Computed values

Q: What does RPBE on rescaled PBEsol geometries give for a foreign Cd atom on the (111) crystal face of nickel (space group Fm-3m) (Cd substituting for an edge Ni atom of the close-packed B-type step (triangular microfacet) on unreconstructed vicinal (332), terrace width 11.3 Å, one Cd per 7.3 Å of step)?
A: The magnetic moment on the Cd atom is 0.0 Bohr magnetons.